Calculated properties

1. hydrogenated amorphous silicon carbonitride (SiCN:H) with 39% H (modelled as Si36N22C28H54), reaction Si-H + CH3OH → Si-OCH3 + H2 of one molecule with one Si-H bond, at one 1.49 Å bond picked for a low transition state, with the attacked Si bonded to 1 H, 2 N and 1 C, and the leaving H to 1 Si: transition-state theory on r2SCAN+rVV10 (remark: not checked against measurements; the glass is a bond-switching model; other bonds change too; no tunnelling or back reaction) log10 of the frequency factor in s⁻¹ at 900 °C, zero-point term included 11.3